wurtzite GaN (space group P63mc), F on N's site next to Fe on Ga's site, charge +2, spin 5/2, about Cs symmetry, nucleus: Ga with 4 N at 1.93 to 1.96 Å, 3.2 Å from the atom with the most spin, mean of 2 alike, the higher in isotropic coupling's size of 2 such
functional: r2SCAN on HSE06 geometries
remark: the isotropic part lacks core polarization; in a test radical the isotropic part was over 25% off the all-electron value
isotropic hyperfine parameter a(⁶⁹Ga): 8.30 MHz
⁶⁹Ga anisotropic hyperfine parameter b (A∥ = a + 2b): 1.43 MHz

β-Ga2O3 (space group C2/m), Be on Ga's site next to C on O's site, charge 0, spin 1/2, on the Ga site with 4 O at a mean 1.84 Å and the O site with 3 Ga at a mean 1.87 Å, about C1 symmetry, nucleus: Ga with 3 O at 1.83 to 1.89 Å and 1 C at 1.96 Å, 1.96 Å from the atom with the most spin
functional: DD-PBE0 on HSE06 geometries
remark: this charge is never the stable one; the isotropic part lacks core polarization
isotropic hyperfine parameter a(⁶⁹Ga): -44.6 MHz
⁶⁹Ga anisotropic hyperfine parameter b (A∥ = a + 2b): 10.9 MHz